Relaxed structures from a DFT study of CoCl2 adsorbed on Si-terminated CoSi2(111) precovered with 5.4 Co per nm²

They can include metastable forms and reference structures, such as a clean host or a free molecule. Learned potentials proposed many of the starting structures, and made any amorphous part.

A slab (Cl2Co43Si72, net moment 3 μB), relaxed in rev-vdW-DF2 with the first 54 atoms held:
117
Lattice="11.3475 0 0 -5.6737 9.8272 0 0 0 27.5" pbc="T T F"
Si 0 2.184 6
Si 3.783 2.184 6
Si 7.565 2.184 6
Si -1.891 5.46 6
Si 1.891 5.46 6
Si 5.674 5.46 6
Si -3.782 8.735 6
Si 0 8.735 6
Si 3.783 8.735 6
Co 1.891 1.092 6.772
Co 5.674 1.092 6.772
Co 9.456 1.092 6.772
Co 0 4.368 6.772
Co 3.783 4.368 6.772
Co 7.565 4.368 6.772
Co -1.891 7.643 6.772
Co 1.891 7.643 6.772
Co 5.674 7.643 6.772
Si 0 0 7.544
Si 3.783 0 7.544
Si 7.565 0 7.544
Si -1.891 3.276 7.544
Si 1.891 3.276 7.544
Si 5.674 3.276 7.544
Si -3.783 6.552 7.544
Si 0 6.552 7.544
Si 3.783 6.552 7.544
Si 1.891 1.092 9.088
Si 5.674 1.092 9.088
Si 9.456 1.092 9.088
Si 0 4.368 9.088
Si 3.783 4.368 9.088
Si 7.565 4.368 9.088
Si -1.891 7.643 9.088
Si 1.891 7.643 9.088
Si 5.674 7.643 9.088
Co 0 0 9.861
Co 3.783 0 9.861
Co 7.565 0 9.861
Co -1.891 3.276 9.861
Co 1.891 3.276 9.861
Co 5.674 3.276 9.861
Co -3.783 6.552 9.861
Co 0 6.552 9.861
Co 3.783 6.552 9.861
Si 0 2.184 10.633
Si 3.783 2.184 10.633
Si 7.565 2.184 10.633
Si -1.891 5.46 10.633
Si 1.891 5.46 10.633
Si 5.674 5.46 10.633
Si -3.782 8.735 10.633
Si 0 8.735 10.633
Si 3.783 8.735 10.633
Si -1.873 3.263 12.192
Si 1.91 3.253 12.174
Si 5.694 3.261 12.19
Si -3.762 6.533 12.192
Si 0.016 6.534 12.177
Si 3.809 6.534 12.177
Si -5.644 9.819 12.176
Si -1.88 9.815 12.174
Si 1.913 9.819 12.177
Co 1.911 5.431 12.932
Co 0.007 8.73 12.931
Co 3.814 8.729 12.927
Co 0.021 2.171 12.955
Co 3.793 2.167 12.951
Co 7.579 2.168 12.96
Co -1.869 5.449 12.962
Co 5.687 5.445 12.961
Co -3.764 8.726 12.954
Si 7.581 4.356 13.749
Si 1.905 7.632 13.695
Si 1.899 1.076 13.755
Si 5.695 1.089 13.755
Si 9.466 1.093 13.751
Si 0.005 4.357 13.753
Si 3.809 4.356 13.756
Si -1.881 7.624 13.752
Si 5.698 7.622 13.751
Si 3.77 8.703 15.15
Si 0.03 2.169 15.209
Si 3.784 2.163 15.182
Si 1.914 5.481 15.159
Si -3.762 8.733 15.209
Si 0.047 8.71 15.16
Si 7.586 2.149 15.274
Si -1.854 5.455 15.28
Si 5.676 5.456 15.277
Co 1.912 7.631 15.996
Co 1.883 1.062 16.106
Co 5.692 1.067 16.09
Co 9.492 1.072 16.076
Co 0.046 4.342 16.082
Co 7.582 4.35 16.065
Co 3.789 4.358 16.092
Co 5.697 7.646 16.075
Co -1.87 7.655 16.078
Si 7.59 0.053 16.848
Si 5.726 3.283 16.784
Si 9.431 3.291 16.783
Si 3.862 6.511 16.847
Si 7.586 6.483 16.783
Si -0.05 6.499 16.857
Si 1.899 3.289 17.129
Si -5.66 9.806 17.08
Si -1.854 9.786 17.116
Co 3.803 2.166 17.404
Co 1.911 5.51 17.39
Co 0.075 8.689 17.391
Co 3.773 8.706 17.372
Co -0.05 2.202 17.555
Co -3.765 8.641 17.557
Co 1.889 1.066 18.572
Cl 0.303 2.177 19.781
Cl -3.602 8.966 19.78

A slab (Cl2Co43Si72, net moment 3.2 μB), relaxed in rev-vdW-DF2 with the first 54 atoms held:
117
Lattice="11.3475 0 0 -5.6737 9.8272 0 0 0 27.5" pbc="T T F"
Si 0 2.184 6
Si 3.783 2.184 6
Si 7.565 2.184 6
Si -1.891 5.46 6
Si 1.891 5.46 6
Si 5.674 5.46 6
Si -3.782 8.735 6
Si 0 8.735 6
Si 3.783 8.735 6
Co 1.891 1.092 6.772
Co 5.674 1.092 6.772
Co 9.456 1.092 6.772
Co 0 4.368 6.772
Co 3.783 4.368 6.772
Co 7.565 4.368 6.772
Co -1.891 7.643 6.772
Co 1.891 7.643 6.772
Co 5.674 7.643 6.772
Si 0 0 7.544
Si 3.783 0 7.544
Si 7.565 0 7.544
Si -1.891 3.276 7.544
Si 1.891 3.276 7.544
Si 5.674 3.276 7.544
Si -3.783 6.552 7.544
Si 0 6.552 7.544
Si 3.783 6.552 7.544
Si 1.891 1.092 9.088
Si 5.674 1.092 9.088
Si 9.456 1.092 9.088
Si 0 4.368 9.088
Si 3.783 4.368 9.088
Si 7.565 4.368 9.088
Si -1.891 7.643 9.088
Si 1.891 7.643 9.088
Si 5.674 7.643 9.088
Co 0 0 9.861
Co 3.783 0 9.861
Co 7.565 0 9.861
Co -1.891 3.276 9.861
Co 1.891 3.276 9.861
Co 5.674 3.276 9.861
Co -3.783 6.552 9.861
Co 0 6.552 9.861
Co 3.783 6.552 9.861
Si 0 2.184 10.633
Si 3.783 2.184 10.633
Si 7.565 2.184 10.633
Si -1.891 5.46 10.633
Si 1.891 5.46 10.633
Si 5.674 5.46 10.633
Si -3.782 8.735 10.633
Si 0 8.735 10.633
Si 3.783 8.735 10.633
Si -1.869 3.263 12.189
Si 1.914 3.254 12.174
Si 5.699 3.265 12.192
Si -3.76 6.535 12.192
Si 0.016 6.536 12.176
Si 3.808 6.537 12.179
Si -5.644 9.818 12.175
Si -1.879 9.819 12.176
Si 1.912 9.821 12.176
Co 1.908 5.433 12.932
Co 0.008 8.731 12.926
Co 3.814 8.733 12.932
Co 0.025 2.17 12.951
Co 3.798 2.173 12.954
Co 7.587 2.169 12.961
Co -1.867 5.447 12.96
Co 5.689 5.451 12.962
Co -3.766 8.728 12.955
Si 7.58 4.359 13.748
Si 1.907 7.634 13.695
Si 1.915 1.078 13.754
Si 5.694 1.094 13.75
Si 9.466 1.092 13.757
Si 0.005 4.359 13.757
Si 3.809 4.358 13.752
Si -1.883 7.625 13.75
Si 5.695 7.625 13.753
Si 0.03 2.166 15.181
Si 3.786 2.173 15.208
Si 1.906 5.485 15.16
Si -3.77 8.739 15.209
Si 0.043 8.71 15.15
Si 3.767 8.709 15.16
Si 7.582 2.152 15.274
Si -1.855 5.46 15.274
Si 5.674 5.461 15.281
Co 1.904 7.636 15.995
Co 1.933 1.068 16.106
Co 5.675 1.081 16.074
Co 9.476 1.067 16.094
Co 3.774 4.347 16.081
Co 0.031 4.363 16.093
Co 7.588 4.354 16.064
Co -1.881 7.648 16.074
Co 5.686 7.661 16.081
Si 5.735 3.299 16.783
Si 9.438 3.286 16.786
Si 7.576 6.487 16.784
Si 7.571 0.061 16.853
Si -0.05 6.515 16.854
Si 3.866 6.503 16.855
Si 1.925 3.293 17.12
Si -1.867 9.812 17.065
Si 5.674 9.791 17.123
Co 0.018 2.174 17.403
Co 1.906 5.515 17.39
Co 0.045 8.71 17.373
Co 3.741 8.695 17.391
Co 3.874 2.205 17.558
Co -3.758 8.645 17.558
Co 1.92 1.077 18.57
Cl 3.502 2.189 19.779
Cl -3.93 8.976 19.778

A slab (Cl2Co43Si72, net moment 2.6 μB), relaxed in rev-vdW-DF2 with the first 54 atoms held:
117
Lattice="11.3475 0 0 -5.6737 9.8272 0 0 0 27.5" pbc="T T F"
Si 0 2.184 6
Si 3.783 2.184 6
Si 7.565 2.184 6
Si -1.891 5.46 6
Si 1.891 5.46 6
Si 5.674 5.46 6
Si -3.782 8.735 6
Si 0 8.735 6
Si 3.783 8.735 6
Co 1.891 1.092 6.772
Co 5.674 1.092 6.772
Co 9.456 1.092 6.772
Co 0 4.368 6.772
Co 3.783 4.368 6.772
Co 7.565 4.368 6.772
Co -1.891 7.643 6.772
Co 1.891 7.643 6.772
Co 5.674 7.643 6.772
Si 0 0 7.544
Si 3.783 0 7.544
Si 7.565 0 7.544
Si -1.891 3.276 7.544
Si 1.891 3.276 7.544
Si 5.674 3.276 7.544
Si -3.783 6.552 7.544
Si 0 6.552 7.544
Si 3.783 6.552 7.544
Si 1.891 1.092 9.088
Si 5.674 1.092 9.088
Si 9.456 1.092 9.088
Si 0 4.368 9.088
Si 3.783 4.368 9.088
Si 7.565 4.368 9.088
Si -1.891 7.643 9.088
Si 1.891 7.643 9.088
Si 5.674 7.643 9.088
Co 0 0 9.861
Co 3.783 0 9.861
Co 7.565 0 9.861
Co -1.891 3.276 9.861
Co 1.891 3.276 9.861
Co 5.674 3.276 9.861
Co -3.783 6.552 9.861
Co 0 6.552 9.861
Co 3.783 6.552 9.861
Si 0 2.184 10.633
Si 3.783 2.184 10.633
Si 7.565 2.184 10.633
Si -1.891 5.46 10.633
Si 1.891 5.46 10.633
Si 5.674 5.46 10.633
Si -3.782 8.735 10.633
Si 0 8.735 10.633
Si 3.783 8.735 10.633
Si -1.866 3.264 12.188
Si 1.913 3.259 12.175
Si 5.697 3.264 12.188
Si -3.758 6.541 12.189
Si 0.02 6.536 12.179
Si 3.811 6.536 12.176
Si -5.647 9.817 12.173
Si -1.872 9.815 12.177
Si 1.915 9.82 12.177
Co 1.913 5.44 12.936
Co 0.015 8.728 12.936
Co 3.811 8.728 12.934
Co 0.025 2.168 12.96
Co 3.797 2.168 12.953
Co 7.587 2.174 12.955
Co -1.87 5.449 12.954
Co 5.696 5.449 12.954
Co -3.764 8.731 12.96
Si 5.701 1.087 13.744
Si 3.811 4.363 13.744
Si 7.585 4.359 13.731
Si 1.905 7.632 13.719
Si 1.908 1.082 13.769
Si 9.462 1.09 13.753
Si 0.01 4.366 13.752
Si -1.87 7.624 13.751
Si 5.692 7.62 13.752
Si 0.048 2.16 15.192
Si 3.77 2.154 15.184
Si 1.917 5.47 15.179
Si 0.039 8.719 15.18
Si 3.789 8.715 15.158
Si -3.76 8.756 15.193
Si 7.589 2.152 15.265
Si -1.84 5.467 15.264
Si 5.678 5.463 15.265
Co 7.596 4.36 16.038
Co 1.906 1.078 16.137
Co 5.706 1.052 16.062
Co 9.475 1.061 16.083
Co 0.055 4.376 16.078
Co 3.784 4.38 16.063
Co 1.897 7.622 16.062
Co 5.678 7.639 16.084
Co -1.837 7.65 16.078
Si 5.761 3.302 16.787
Si 9.427 3.308 16.785
Si 3.849 6.511 16.849
Si 7.599 6.476 16.782
Si 7.583 0.044 16.852
Si -0.028 6.513 16.86
Si 1.917 3.259 17.109
Si -5.65 9.818 17.127
Si -1.871 9.824 17.103
Co -0.058 2.225 17.395
Co 3.893 2.225 17.376
Co -3.755 8.632 17.396
Co 3.756 8.695 17.402
Co 1.919 5.483 17.518
Co 0.057 8.71 17.518
Co 1.965 7.664 18.553
Cl 2.162 5.752 19.743
Cl 0.405 8.789 19.743

A slab (Cl2Co43Si72, net moment 1.7 μB), relaxed in rev-vdW-DF2 with the first 54 atoms held:
117
Lattice="11.3475 0 0 -5.6737 9.8272 0 0 0 27.5" pbc="T T F"
Si 0 2.184 6
Si 3.783 2.184 6
Si 7.565 2.184 6
Si -1.891 5.46 6
Si 1.891 5.46 6
Si 5.674 5.46 6
Si -3.782 8.735 6
Si 0 8.735 6
Si 3.783 8.735 6
Co 1.891 1.092 6.772
Co 5.674 1.092 6.772
Co 9.456 1.092 6.772
Co 0 4.368 6.772
Co 3.783 4.368 6.772
Co 7.565 4.368 6.772
Co -1.891 7.643 6.772
Co 1.891 7.643 6.772
Co 5.674 7.643 6.772
Si 0 0 7.544
Si 3.783 0 7.544
Si 7.565 0 7.544
Si -1.891 3.276 7.544
Si 1.891 3.276 7.544
Si 5.674 3.276 7.544
Si -3.783 6.552 7.544
Si 0 6.552 7.544
Si 3.783 6.552 7.544
Si 1.891 1.092 9.088
Si 5.674 1.092 9.088
Si 9.456 1.092 9.088
Si 0 4.368 9.088
Si 3.783 4.368 9.088
Si 7.565 4.368 9.088
Si -1.891 7.643 9.088
Si 1.891 7.643 9.088
Si 5.674 7.643 9.088
Co 0 0 9.861
Co 3.783 0 9.861
Co 7.565 0 9.861
Co -1.891 3.276 9.861
Co 1.891 3.276 9.861
Co 5.674 3.276 9.861
Co -3.783 6.552 9.861
Co 0 6.552 9.861
Co 3.783 6.552 9.861
Si 0 2.184 10.633
Si 3.783 2.184 10.633
Si 7.565 2.184 10.633
Si -1.891 5.46 10.633
Si 1.891 5.46 10.633
Si 5.674 5.46 10.633
Si -3.782 8.735 10.633
Si 0 8.735 10.633
Si 3.783 8.735 10.633
Si -1.869 3.266 12.19
Si 1.917 3.258 12.175
Si 5.696 3.26 12.19
Si -3.764 6.54 12.191
Si 0.018 6.535 12.178
Si 3.808 6.529 12.179
Si -5.645 9.822 12.175
Si -1.876 9.82 12.174
Si 1.916 9.813 12.176
Co 1.907 5.436 12.941
Co 0.008 8.729 12.932
Co 3.815 8.719 12.925
Co 0.029 2.179 12.954
Co 3.796 2.166 12.96
Co 7.586 2.167 12.952
Co 5.692 5.443 12.959
Co -1.873 5.452 12.957
Co -3.762 8.735 12.956
Si 9.478 1.079 13.73
Si 7.582 4.353 13.734
Si 1.911 7.641 13.71
Si 1.9 1.089 13.774
Si 5.701 1.089 13.753
Si 0.001 4.361 13.755
Si 3.809 4.359 13.759
Si -1.875 7.621 13.754
Si 5.691 7.621 13.752
Si 0.036 2.17 15.209
Si 3.784 2.161 15.197
Si 1.915 5.499 15.169
Si 0.038 8.713 15.162
Si 3.775 8.701 15.17
Si -3.759 8.756 15.185
Si 7.589 2.134 15.255
Si -1.848 5.462 15.27
Si 5.668 5.459 15.272
Co 7.586 4.351 16.043
Co 1.92 7.668 16.021
Co 9.521 1.029 16.053
Co 1.884 1.109 16.134
Co 5.709 1.066 16.084
Co 0.021 4.347 16.078
Co 3.791 4.365 16.091
Co -1.853 7.634 16.081
Co 5.665 7.642 16.078
Si 5.749 3.285 16.779
Si 9.388 3.251 16.779
Si 3.836 6.51 16.841
Si 7.577 6.477 16.776
Si -0.031 6.513 16.866
Si 7.607 0.136 16.977
Si -5.643 9.819 17.131
Si -1.867 9.819 17.07
Si 1.898 3.265 17.169
Co 3.864 2.213 17.403
Co 1.897 5.48 17.385
Co -3.766 8.646 17.378
Co 0.074 8.714 17.384
Co -0.087 2.226 17.538
Co 3.789 8.68 17.51
Co 9.384 1.049 18.488
Cl -0.615 2.352 19.73
Cl 3.383 9.004 19.714

A slab (Cl2Co43Si72, net moment 1.6 μB), relaxed in rev-vdW-DF2 with the first 54 atoms held:
117
Lattice="11.3475 0 0 -5.6737 9.8272 0 0 0 27.5" pbc="T T F"
Si 0 2.184 6
Si 3.783 2.184 6
Si 7.565 2.184 6
Si -1.891 5.46 6
Si 1.891 5.46 6
Si 5.674 5.46 6
Si -3.782 8.735 6
Si 0 8.735 6
Si 3.783 8.735 6
Co 1.891 1.092 6.772
Co 5.674 1.092 6.772
Co 9.456 1.092 6.772
Co 0 4.368 6.772
Co 3.783 4.368 6.772
Co 7.565 4.368 6.772
Co -1.891 7.643 6.772
Co 1.891 7.643 6.772
Co 5.674 7.643 6.772
Si 0 0 7.544
Si 3.783 0 7.544
Si 7.565 0 7.544
Si -1.891 3.276 7.544
Si 1.891 3.276 7.544
Si 5.674 3.276 7.544
Si -3.783 6.552 7.544
Si 0 6.552 7.544
Si 3.783 6.552 7.544
Si 1.891 1.092 9.088
Si 5.674 1.092 9.088
Si 9.456 1.092 9.088
Si 0 4.368 9.088
Si 3.783 4.368 9.088
Si 7.565 4.368 9.088
Si -1.891 7.643 9.088
Si 1.891 7.643 9.088
Si 5.674 7.643 9.088
Co 0 0 9.861
Co 3.783 0 9.861
Co 7.565 0 9.861
Co -1.891 3.276 9.861
Co 1.891 3.276 9.861
Co 5.674 3.276 9.861
Co -3.783 6.552 9.861
Co 0 6.552 9.861
Co 3.783 6.552 9.861
Si 0 2.184 10.633
Si 3.783 2.184 10.633
Si 7.565 2.184 10.633
Si -1.891 5.46 10.633
Si 1.891 5.46 10.633
Si 5.674 5.46 10.633
Si -3.782 8.735 10.633
Si 0 8.735 10.633
Si 3.783 8.735 10.633
Si -1.865 3.265 12.19
Si 1.917 3.254 12.176
Si 5.699 3.262 12.189
Si -3.762 6.541 12.19
Si 0.015 6.54 12.179
Si 3.804 6.538 12.176
Si -5.643 9.818 12.173
Si -1.872 9.814 12.176
Si 1.914 9.819 12.177
Co 1.903 5.439 12.925
Co 0.015 8.732 12.941
Co 3.815 8.731 12.933
Co 0.029 2.166 12.956
Co 3.803 2.163 12.953
Co 7.589 2.171 12.957
Co -1.874 5.452 12.959
Co 5.689 5.451 12.953
Co -3.764 8.734 12.961
Si 3.796 4.355 13.729
Si 7.579 4.36 13.734
Si 1.914 7.627 13.711
Si 1.92 1.086 13.776
Si 5.701 1.094 13.754
Si 9.463 1.09 13.754
Si 0.007 4.365 13.753
Si -1.876 7.625 13.759
Si 5.694 7.621 13.753
Si 0.044 2.154 15.185
Si 3.791 2.16 15.209
Si 1.906 5.484 15.171
Si -3.762 8.747 15.198
Si 0.06 8.698 15.17
Si 3.783 8.711 15.162
Si 7.586 2.147 15.269
Si -1.847 5.466 15.271
Si 5.659 5.465 15.255
Co 7.584 4.359 16.042
Co 1.94 7.607 16.023
Co 1.948 1.091 16.134
Co 5.688 1.085 16.077
Co 9.471 1.062 16.081
Co 3.74 4.344 16.054
Co 0.045 4.375 16.078
Co -1.855 7.636 16.091
Co 5.676 7.629 16.083
Si 5.731 3.347 16.78
Si 9.425 3.3 16.777
Si -0.023 6.525 16.845
Si 7.576 6.482 16.779
Si 7.587 0.049 16.867
Si 3.919 6.448 16.974
Si 1.912 3.254 17.132
Si -5.65 9.813 17.073
Si -1.862 9.825 17.155
Co -0.044 2.217 17.378
Co -3.755 8.649 17.403
Co 0.059 8.721 17.386
Co 3.769 8.682 17.386
Co 3.907 2.237 17.536
Co 1.885 5.481 17.51
Co 3.818 4.446 18.487
Cl 4.279 2.632 19.73
Cl 2.374 5.675 19.712
